First-principles data

Zr4S7Se (R3m) / PBE / density 3.799 g/cm³ / mean distance to the nearest neighbour 2.585 Å / lattice constant a 7.473 Å / lattice constant c 18.12 Å / mean distance from the Zr site to its 6 nearest neighbours 2.593 Å
AlNbO4 (P-4m2) / r2SCAN / volume 10 Å³ per atom